- Ba(SCN)Cl·H₂O (No. 62): r²SCAN+rVV10 quadrupole coupling size (N) 2.19 MHz, highest NQR line (N) 1.67 MHz, field gradient Vzz (H) 3.96 ×10²¹ V/m², field gradient's asymmetry (H) 0.12, quadrupole coupling size (H) 0.274 MHz, highest NQR line (H) 0.214 MHz
- FeCo₂Ir₉ (No. 123): r²SCAN + SOC magnetic anisotropy constant 3.58 MJ/m³, magnetic anisotropy energy 1.2 meV per magnetic atom
- C₁₄H₂₀Co₃N₂₂O₁₀ (No. 2): r²SCAN+rVV10 nearest neighbours (O–H) 1.00 Å, nearest neighbours (C–H) 1.08 Å, nearest neighbours (N–N) 1.15 Å, nearest neighbours (C–O) 1.25 Å, nearest neighbours (C–N) 1.32 Å, nearest neighbours (Co–N) 2.05 Å
- BaZnSb₂ (No. 62): r²SCAN+rVV10 resistivity times mean free path along worst axis 312 ×10⁻¹⁶ Ω m²
- La₄CoZn₃ (No. 123): DFT (r2SCAN) log moment slope with log volume 1.60, hydrostatic bulk modulus 50.0 GPa
- KPdPS₄ (No. 136): r²SCAN+rVV10 electron density of states mass 0.95 m_e, effective density of conduction states at 300 K 2.3e+19 per cm³, distance to the next conduction band 0.05 eV, hole mass 3.8 m_e, hole density of states mass 10 m_e, effective density of valence states at 300 K 8.2e+20 per cm³
- Y₃Pd₄As₄ (No. 71): DFT (r2SCAN) mean Bader basin volume (Y) 15.1 Å³, mean Bader basin volume (Pd) 18.5 Å³, mean Bader basin volume (As) 21.8 Å³
- Hf₂ZrN₂ (No. 166): DFT (r2SCAN) plasma frequency 3.41 eV, rms Fermi velocity 4.90 ×10⁵ m/s, resistivity times mean free path 21.3 ×10⁻¹⁶ Ω m², lowest plasma frequency 3.00 eV, highest plasma frequency 4.11 eV, resistivity times mean free path along best axis 16.3 ×10⁻¹⁶ Ω m²
- ScAgGa₂ (No. 63): DFT (r2SCAN) electrons per atom (filled shells, Sc 3d) 1.8, band centre from the Fermi level (filled shells, Sc 3d) -1.89 eV, electrons per atom (filled shells, Ag 4d) 9.7, band centre from the Fermi level (filled shells, Ag 4d) -5.83 eV, electrons per atom (filled shells, Ga 4s) 1.1, band centre from the Fermi level (filled shells, Ga 4s) -7.02 eV
- Na3Tl(NO3)4 (R32): r²SCAN + SOC valence spin splitting 0.00 meV, conduction spin splitting 64 meV, conduction spin splitting coefficient α 0.18 eV Å
- KGaCr₂O₈ (No. 12): DFT (r2SCAN) electron mass (at 5° from a) 2.8 m_e, electron mass (along b) 2.8 m_e, electron mass (at 5° from the normal to the ab plane) 12 m_e
- LaMg₂Al₉ (No. 166): DFT (r2SCAN) field gradient Vzz (La) 3.47 ×10²¹ V/m², field gradient's asymmetry (La) 0.00, quadrupole coupling size (La) 17.3 MHz, highest NQR line (La) 3.71 MHz, field gradient Vzz (Mg) -0.23 ×10²¹ V/m², field gradient's asymmetry (Mg) 0.00